{"formula": "Cs2RbKCd4Sb4", "sg": "C2/m", "xc": "PET-MAD-S 1.6 (machine-learned potential)", "bulk modulus [GPa]": 23}
{"formula": "Co2LaPt3", "sg": "Cmmm", "xc": "DFT (PBEsol)", "bulk modulus [GPa]": 172}
{"formula": "CaLaAgTe3", "sg": "P21/m", "xc": "PET-OMat-S+D3(BJ) (machine-learned potential)", "bulk modulus [GPa]": 42}
{"formula": "Ba2Ag", "sg": "I4/mmm", "xc": "DFT (PBEsol)", "bulk modulus [GPa]": 17}
{"formula": "Sn2PtS6", "sg": "R-3", "xc": "PET-OMat-S+D3(BJ) (machine-learned potential)", "remark": "doubtful: it relaxed to a cell whose proportions differ from the given one's by over 8%", "bulk modulus [GPa]": 40}
{"formula": "Cr6Ge6Zr", "sg": "P6/mmm", "xc": "PET-OMat-S (machine-learned potential)", "bulk modulus [GPa]": 160}
{"formula": "As2Au3K3", "sg": "R-3m", "xc": "DFT (PBEsol)", "bulk modulus [GPa]": 27}
{"formula": "Sc4CSeS2", "sg": "I4/mmm", "xc": "DFT (PBEsol)", "bulk modulus [GPa]": 109}
{"formula": "O2SrZn", "sg": "P3_121", "xc": "MACE-MPA-0+D3(BJ) (machine-learned potential)", "bulk modulus [GPa]": 94}
{"formula": "CrIr2Rh", "sg": "Ama2", "xc": "PET-OMat-S (machine-learned potential)", "bulk modulus [GPa]": 275}
{"formula": "NiPd3", "sg": "I4/mmm", "xc": "PET-OMat-S (machine-learned potential)", "bulk modulus [GPa]": 158}
{"formula": "BiPd2", "sg": "P-62m", "xc": "PET-MAD-S 1.6 (machine-learned potential)", "bulk modulus [GPa]": 111}
{"formula": "Cu2La4O", "sg": "I4/mmm", "xc": "DFT (PBEsol)", "bulk modulus [GPa]": 67}
{"formula": "Co2Fe2Ni", "sg": "R3m", "xc": "EAM (force field)", "bulk modulus [GPa]": 153}
{"formula": "BaCa2La3Ge3Sn3", "sg": "C2", "xc": "SevenNet-0 (machine-learned potential)", "bulk modulus [GPa]": 43}
{"formula": "AlMgY4Zn2", "sg": "R-3m", "xc": "DFT (PBEsol)", "bulk modulus [GPa]": 59}